Calculated properties

| Crystal | Space group | Case | Method | Remark | Surface energy per unit area [J/m2] | measured |
|---|---|---|---|---|---|---|
| TiSiO4 | Pmn21 | (100) surface, 8.5 Å film | GGA-PBEsol | doubtful: it includes the strain energy of another functional's geometry | 1.5 | - |
| Cu2NiSn | Ama2 | (100) surface, 4.3 Å film | MACE-MPA-0 (machine-learned potential) | - | 0.9 | - |
| Ca2As | I4/mmm | (100) surface, 6.9 Å film | GGA-PBE | - | 0.6 | - |
| Sc2O3 | R-3c | (10-11) surface, 4.4 Å film | MACE-MPA-0+D3(BJ) (machine-learned potential) | - | 1.7 | - |
| HfAgRbTe3(0 0 1) surface | P21/m | thickness t = 10.0 Å | GGA-PBE | - | 0.2 | - |
| TaSiC2(11-20) surface | R3m | thickness t = 9.6 Å | optB88-vdW | doubtful: it includes the strain energy of another functional's geometry | 2.1 | - |
| Nb2CN(11-20) surface | R-3m | thickness t = 4.7 Å | PET-OMAD-S (machine-learned potential) | - | 2.9 | - |
| FeAsS(0 0 1) surface | P21/c | thickness t = 5.3 Å | LAK | doubtful: it includes the strain energy of another functional's geometry | 0.9 | - |
| Na3HF2(0 0 1) surface | C2/m | thickness t = 12.7 Å | GGA-PBEsol | doubtful: it includes the strain energy of another functional's geometry | 0.4 | - |
| VScGe4(1 1 0) surface | F222 | thickness t = 6.6 Å | GGA-PBE | - | 1.1 | - |
| B1 TaC(0 0 1) surface | - | thickness t = 17.9 Å | r²SCAN | doubtful: it includes the strain energy of another functional's geometry | 1.7 | TaC (phase not stated): mean surface energy = 1.29 J/m² (1373 K) |
| InSc2N3(0 1 0) surface | Immm | thickness t = 9.2 Å | GGA-PBEsol | doubtful: it includes the strain energy of another functional's geometry | 1.1 | - |
| B2 ZnLa(1 1 0) surface | - | thickness t = 13.3 Å | PET-MAD-S 1.6 (machine-learned potential) | - | 0.8 | - |
| Pt2Mo(0 0 1) surface | Immm | thickness t = 16.5 Å | r2SCAN+rVV10 | doubtful: it includes the strain energy of another functional's geometry | 2.9 | - |
| TiSi3C4(11-20) surface | P3m1 | thickness t = 7.8 Å | GGA-PBE | - | 2.2 | - |
| η-Sn4Au(0 0 1) surface | Ccce | thickness t = 12.9 Å | GGA-PBE | doubtful: it includes the strain energy of another functional's geometry | 0.4 | - |